Simulation summary

LAK on r²SCAN geometries run on InGaZnO₄ in a low-density amorphous state at 5.53 g/cm³, Zn atom (bonded to 4 O; 2.69 Å from the defect) at interstitial H (charge +1; as a hydroxyl; nearest metals In at 2.6 Å, Zn at 2.7 Å, In at 2.8 Å, Ga at 3.0 Å and In at 3.1 Å) (remark: such values missed their lab check; a learned potential made the glass; the sign means little, as η is near 1) finished: zinc-67 quadrupolar coupling C_Q = 12.5 MHz